[DFT (r2SCAN)] orthorhombic Zr2CuAcN4 (space group Cmcm, no. 63): volume = 13 Å³ per atom
[DFT (r2SCAN)] hexagonal Ru3W (space group P-6m2, no. 187): volume = 14 Å³ per atom